{"formula": "WVS2Se2", "sg": "P3m1", "case": "neutral Vac_Se defect (site 2 of 4), 36 atoms per supercell, pure elements as reference", "xc": "r²SCAN", "remark": "doubtful: it includes the strain energy of another functional's geometry", "formation energy [eV]": 2.71}
{"formula": "VSiGe", "sg": "P3_112", "xc": "v2-sregTM", "density of states within about 0.4 eV of the Fermi level [states/eV per atom]": 0.481}